Simulation summary

[harmonic transition-state theory on r2SCAN+rVV10//rev-vdW-DF2] surface reaction Ru(CH2CHCH2)_ads → Ru(CH2CHCH)_ads + H_ads on single-crystal Ru(0001) (remark: the same calculation in rev-vdW-DF2 missed its lab check on barriers): log10 k_fwd (s⁻¹) at 200 °C = 10.7, log10 k_fwd (s⁻¹) at 300 °C = 10.9, log10 k_fwd (s⁻¹) at 400 °C = 11.0, log10 of the backward rate constant in site⁻¹ s⁻¹ at 300 °C and unit coverages = 7.2
[harmonic transition-state theory on rev-vdW-DF2] reaction N(CH3)2* + HI* → HN(CH3)2* + I* on Mo(110) (remark: this method missed its lab check on barriers; probably too high; no saddle, as the path falls straight to the products): log₁₀(k1/s⁻¹), forward step, per site with θ = 1 for each adsorbed reactant, T = 200 °C = 6.9, log₁₀(k1/s⁻¹), forward step, per site with θ = 1 for each adsorbed reactant, T = 300 °C = 8.0, log₁₀(k1/s⁻¹), forward step, per site with θ = 1 for each adsorbed reactant, T = 400 °C = 8.9, log10 of the backward rate constant in site⁻¹ s⁻¹ at 300 °C and unit coverages = -5.0